Computed values

KLaZrO4 (P4/nmm) by DFT-HSE06 → calculated smallest valence-to-conduction band separation at the same k-point 5.13 eV